{"compound": "F_O in low-density a-InGaZnO4 (5.53 g/cm³)", "system": "host O site with Ga/Zn/In/In neighbours originally at 1.86/1.94/2.32/2.40 Å", "method": "HISS", "remark": "a learned potential made the glass; not checked against measurements; one site in one model", "Ec − ε(-1/+1) [eV]": -0.41}